Calculated properties

According to r2SCAN+rVV10, the reaction Sr-O + NH3 → Sr-NH2 + H-O of one molecule with one Sr-O bond in SrTiO3 in non-crystalline form (at one 2.54 Å bond picked for a low transition state, with the attacked Sr bonded to 6 O, and the leaving O to 1 Ti and 3 Sr at angles of 98°, 109° and 133° to the bond, at the transition state) (remark: a learned potential made the glass; other bonds change too; the attacked bond doesn't fully break) has a q_Bader(attacked Sr) of 1.62 e, a QTAIM charge of the leaving O atom of -1.37 e, a net atomic charge of the molecule's N from Bader analysis of -1.42 e and a Bader charge on the transferred H atom of 0.55 e.